Calculated properties

Decohesion at a (100) layer of selenium atoms substituting for molybdenum in Mo [Im3̄m] (2.52 Se atoms/nm² (1 per 4 primitive surface cells), charge-neutral supercell, cleaved between atomic layers 1.58 Å apart) was studied in r2SCAN+rVV10 on r2SCAN geometries (remark: not checked against measurements; r2SCAN probably overstates the clean faces' magnetism), where its ideal work of separation to form two relaxed surfaces equals 6.17 J/m².
The complex formed by a substitutional Sn impurity and a single vacancy in diamond (C) (charge +1, spin 1/2, about C2h symmetry, nucleus: C with 3 C at 1.51 to 1.52 Å and 1 Sn at 2.10 Å, 2.85 Å from the atom with the most spin, mean of 4 alike) was studied in DD-PBE0 on HSE06 geometries, where its A_iso(¹³C) equals 19.5 MHz, its b(¹³C) (where A∥ = a + 2b) equals 8.35 MHz and its Voronoi spin population of the atom equals 0.067 electrons.
A Ru dopant on a Zr site in monoclinic ZrO₂ (charge +1, spin 3/2, about C1 symmetry, nucleus: O with 1 Ru at 1.87 Å and 2 Zr at 2.15 to 2.23 Å, 1.87 Å from the atom with the most spin) was studied in hybrid DFT (HSE06), where its ¹⁷O A-tensor eigenvalue of smallest magnitude equals 7.03 MHz, its intermediate-magnitude principal value of the ¹⁷O hyperfine tensor equals -10.2 MHz, its ¹⁷O principal hyperfine coupling constant (largest in magnitude) equals -15.3 MHz and its core contribution to the ¹⁷O Fermi contact term equals 9.00 MHz.
the ligand-exchange pathway from ZrH₂Cl₂ + SiH₄ to ZrH₃Cl + SiH₃Cl in the gas phase was studied in transition-state theory with Eckart tunneling on PW6B95-D3(BJ)//ωB97X-D3(BJ) (remark: not checked against measurements), where its log₁₀ of the rate coefficient in cm³ molecule⁻¹ s⁻¹ at 100 °C in the high-pressure limit equals -27.8, its log₁₀ of the rate coefficient in cm³ molecule⁻¹ s⁻¹ at 200 °C in the high-pressure limit equals -24.2, its log₁₀ of the rate coefficient in cm³ molecule⁻¹ s⁻¹ at 300 °C in the high-pressure limit equals -22.2 and its log₁₀ of the rate coefficient in cm³ molecule⁻¹ s⁻¹ at 400 °C in the high-pressure limit equals -20.9.
Within r2SCAN ΔSCF on r2SCAN+rVV10 geometries, a Cl atom (bonded to Mo; one of 4 alike) of intact adsorbed MoOCl4 on fluorinated monoclinic HfO₂(1̄11) surface (18.3 F/nm²) (coverage = 0.76/nm2) (remark: not checked against measurements; the surface is metastable, as it has a lower form) is found to have a Cl 2p3/2 binding energy minus that of Cl bonded to Mo in gaseous MoOCl₄ of -1.16 eV, an initial-state component of the Cl 2p3/2 binding energy shift with respect to Cl bound to Mo in gaseous MoOCl₄ of -0.28 eV and an electronic relaxation part of the chlorine 2p3/2 XPS shift, referenced to Cl attached to Mo in MoOCl₄ vapour of -0.88 eV.
An Ag dopant on an Al site in Ni₂Al₃ [P3̄m1] (most stable of the symmetry-inequivalent sites) was studied in PBEsol on r2SCAN geometries (remark: not checked against measurements), where its heat of solution of silver (references: bulk Ag and bulk Al) equals 1.58 eV.
the reaction SiH3Cl* → SiH3* + Cl* on Si-terminated MnP-type RhSi(011) (axes b < a < c) precovered with 8.8 Cl per nm² (simulation cell of 1.58 nm² in the surface plane) was studied in harmonic transition-state theory on RPBE//rev-vdW-DF2, where its log10 k_b (s⁻¹ per site, unit coverages) at 300 °C equals -1.2 and its log₁₀ of the reaction probability per gas-surface collision at 300 °C, without blocking by the layer equals -29.2.
Within DFT (r2SCAN), the complex formed by a B dopant on a Ga site and a Mg dopant on a Ga site in GaN (charge 0, C1 symmetry, local vibrational mode: the 6th highest of 9, mostly of atoms other than the defect's B, in a phonon gap) (remark: its lab check passed, but had no case like this) is found to have a harmonic ¹⁴N → ¹⁵N isotope shift for an N atom 1.53 Å from the defect B atom of -8.4 cm⁻¹.
A Ce dopant on a Ga site in ordered Ga₀.₂₅Al₀.₇₅P [P4̄3m] (atomically ordered alloy) was studied in r2SCAN with HSE06 band edges (remark: not checked against measurements), where its zero-phonon line for electron capture in charge state +1 equals 1.74 eV, its Franck-Condon shift d_FC for capture of an electron by a center of charge +1 equals 0.19 eV, its mean phonon energy of the q → q − 1 electron-capture transition with q = +1 equals 44 meV, its lower bound to the Huang-Rhys S factor for electron capture at a centre in charge state +1 equals 4.3, its classical barrier for nonradiative electron capture in the +1 charge state equals 3.17 eV and its luminescence band width at 300 K for capture of an electron by the defect with charge +1 equals 0.26 eV.
Within rev-vdW-DF2, CH₂CHCHC adsorbed on the (131) surface of C54-phase TiSi₂ with mixed Si/Ti termination (lattice parameters a < b < c) is found to have a d_min(C–Si), adsorbate C to surface Si of 1.89 Å, a d_min(C–Ti), adsorbate C to surface Ti of 2.22 Å, a longest C-C bond length in the adsorbate of 1.44 Å and a longest C-H bond length in the adsorbate of 1.10 Å.
Within r2SCAN molecular dynamics, one impact of a neutral 25 eV Ar atom on α-cristobalite SiO2(101) with 4.9 single silanols per nm², after adding 4.9 HCl per nm² (incident along the normal, on a line that passes 1.69 Å from H 0.7 Å above the top and 1.79 Å from O at the top, slab at 0 K, at the moment of the greatest force on the projectile) (remark: one trajectory, not a mean) is found to have a force on the incident particle of 29.5 eV/Å, a distance from the impinging particle to its closest silicon neighbor of 1.64 Å, a depth z of the projectile (z = 0 at the topmost host atom, z > 0 below) of 1.59 Å and an instantaneous projectile kinetic energy of 3.44 eV.
Ag at the (21-31) twin boundary in hcp Ru (one solute atom per 0.93 nm²) was studied in DFT (r2SCAN) (remark: only its sign was checked against measurements; the host has moments that may be an artifact), where its effect of solute on work of separation, per solute atom, Rice-Wang (positive = cohesion-enhancing, negative = embrittling), ground-state solute site on either fracture surface equals -1.63 eV and its Δ(2γ_int), solute at its most stable site on either fracture surface equals -0.28 J/m².
ZnO (P63mc) with Mo on 6.25% of the Zn sites (2.6×10²¹ cm⁻³) (periodic array of neutral dopants, at the undoped r2SCAN lattice, site symmetry m, no spin-orbit coupling) was studied in TASK on r2SCAN geometries (remark: not checked against measurements; another form is close in energy, and other methods may prefer it; dopant states pin the Fermi level, so the carrier count is an estimate), where its fraction of the conduction band edge state on molybdenum equals 20 % and its conduction band edge spin splitting (minority minus majority) equals 0.240 eV.
Within ωB97X-D3(BJ), gaseous Mg(tBu)2⁻ (doublet, anion of: bis(tert-butyl)magnesium) is found to have a charge on the Mg atom from Hirshfeld population analysis (HPA) of 0.11 e, a Hirshfeld charge on each tert-butyl ligand of -0.55 e, a Hirshfeld spin population ρ_spin(Mg) of 0.73 and a Hirshfeld spin population on each tert-butyl ligand of 0.14.
an excess carbon atom in a-TaN (zero-point energy omitted, average of the model structures) was studied in DFT (r2SCAN) (remark: not checked against measurements; the glass itself settled at a site, which makes this unsure; a most stable site has a host atom moved to another place, and a lower one may have been missed; a learned potential made the glass), where its solution energy at the most stable site per atom, relative to diamond equals -0.99 eV.
Within ωB97X-D3(BJ), the transition state of the gas-phase ligand metathesis of TiI₄ with Ga(CH₃)₃ yielding Ti(CH₃)I₃ and Ga(CH₃)₂I (spin multiplicity 1, reaction step 2/2) is found to have a gallium–iodine distance for the bond that the reaction forms of 2.56 Å and a MBO of the Ga–I bond that forms in the reaction of 0.75.
The Ir interstitial in corundum (Al₂O₃) (charge -2, spin 1/2, about C1 symmetry, nucleus: Al with 4 O at 1.76 to 1.90 Å and 1 Ir at 2.25 Å, 2.25 Å from the atom with the most spin) was studied in hybrid DFT (HSE06) (remark: a lower, rearranged state exists), where its ²⁷Al nuclear quadrupole coupling constant (NQCC) equals 8.26 MHz, its η equals 0.25, its Voronoi spin population of the atom equals 0.000 electrons, its spin-up minus spin-down s occupation in the atom's PAW sphere equals -0.001 electrons and its p contribution to the site's PAW-sphere spin magnetisation equals -0.002 electrons.
Within r2SCAN+rVV10, the band of the O-H stretch of OH bonded to Ga (one mode per cell) at the reacting site before the step O-H* + Si(OEt)4 → O-Si(OEt)3* + EtOH on amorphous InGaZnO₄ surface model (OH coverage = 6.9 nm⁻²) (lateral cell size 1.2 nm²) (remark: one small patch, and a learned potential made the glass) is found to have a mean internuclear distance r of the bonds taking part in the stretch of 0.961 Å and a bond-projected interatomic force constant in Cartesian coordinates of 50.2 eV/Å².
A C atom (in C4H12O4Ti; bonded to 3 H and O; C-O 1.42 Å) of reacted Ti(OMe)4 (turned into C4H13O5Ti (with OH from the slab, on Si)) on (2×1)-reconstructed Si(100) surface with one Si–OH and one Si–H per dimer, all Si–OH on the same side of the row (coverage = 0.85/nm2) was studied in r2SCAN+rVV10 (remark: the surface is metastable, as it has a lower form; other products may be lower), where its bond distance R(C–H) equals 1.09 Å and its Δz above the uppermost heavy atom of the adsorbate-free surface equals 2.2 Å.
cyclo[CH₂CH₂CH₂CH₂CH₂CH₂CH₂CH]/η2-CuAl(001), Al/Cu termination, axes b < c < a was studied in rev-vdW-DF2 (remark: this method missed its lab check), where its formation energy ΔE_f with respect to gaseous CH₄ and H₂ equals 5.11 eV.
Within PBE0-D3(BJ)//ωB97X-D3(BJ), the formation of CH₃Si(CH₃)₂SiCl₂CH₃ from Si(CH₃)₄ and SiCl₂ via gas-phase insertion (remark: the same calculation in ωB97M-V missed its lab check on activation energies) is found to have an enthalpy barrier at 298 K with respect to the free reactants on the singlet potential energy surface of 84.7 kJ/mol.
Within DFT (r2SCAN), Mo impurity at the fcc Rh Σ9 (114)[11̄0] symmetric tilt GB (substitutional at Rh site, 0.82 solute atoms/nm²) is found to have a minimum Mo–Rh separation of 2.54 Å, a net Bader charge of the Mo solute atom of 1.08 e and an extra boundary-normal displacement of the grains compared with the clean boundary (positive = expansion) of 0.01 Å.
An O atom (bonded to 1 In and 2 Ga; 2.63 Å from the defect) at an O vacancy with one H 4.3 Å away (charge +1; as H on metal; the missing O was bonded to 1 In and 2 Ga; the metals nearest to the vacant site are Ga at 1.9 Å, In at 2.0 Å, Ga at 2.3 Å, In at 2.9 Å and Ga at 3.5 Å) in amorphous oxide of In and Ga in the atomic ratio 1:2 was studied in DFT (r2SCAN) (remark: not checked against measurements; a learned potential made the glass; without the cell's charged background, about 0.2 eV higher per unit of positive charge; with the core hole its sign may differ), where its initial-state O 1s core-level binding energy shift relative to the O average in the defect-free film equals 0.68 eV and its initial-state O 1s core-level binding energy shift relative to the same atom in the defect-free structure equals 0.88 eV.
water attack with NH₃ assistance cleaving the Si–O bond in Si(OH)₂–O of the cyclic SiO₂ model Si(OH)₂O(SiH₂O)₃, aqueous (extra explicit waters: 3, etchant: 1 M, mechanism: associative) was studied in ωB97M-V/SMD//B3LYP-D4 (remark: this method missed its lab check; the change with temperature is unreliable), where its maximum Gibbs energy rise from the reactants or any minimum to a later transition state at 80 °C equals 75.0 kJ/mol and its log10(k_Eyring/s⁻¹) per bond at 80 °C with 1 mol/L etchant equals 1.8.